Simulation summary

atomic hydrogen occupying a subsurface interstice of aluminum/ruthenium-terminated RuAl(110), most favorable subsurface site in the top 2.15 Å for the most weakly adsorbed atom at a coverage of 10.5 H atoms per nm² (8 per supercell), the rest left on the surface; rev-vdW-DF2 (remark: this method missed its lab check on pure metals); E − E(H on surface): 0.94 eV
subsurface H interstitial at the Sc-terminated ScSi(010) surface, axes c < a < b, the most weakly bound atom of an adsorbed layer of 10.3 H atoms/nm² (6 per cell), with the others left on the surface, most stable site up to 2.15 Å deep; r2SCAN+rVV10 on rescaled rev-vdW-DF2 geometries (remark: the same calculation in rev-vdW-DF2 missed its lab check on pure metals); E − E(H on surface): 0.65 eV
subsurface H_i in Mo(100), 10.1 H/nm² adlayer (8 per cell), weakest-bound atom placed in its most stable position 2.15 to 4.3 Å beneath the surface, all others adsorbed; r2SCAN+rVV10 on rescaled rev-vdW-DF2 geometries (remark: the same calculation in rev-vdW-DF2 missed its lab check on pure metals); E − E(H on surface): 1.09 eV